Simulation summary

Pd3Pb (Pm-3m) | r2SCAN | ρ_calc: 12.95 g/cm³ | energy above the convex hull of competing phases: -64 meV/atom | energy of cohesion: 4.10 eV/atom | electronic DOS g(EF): 0.17 per eV per atom [experiment: density = 13.32 g/cm³ (synthetic)]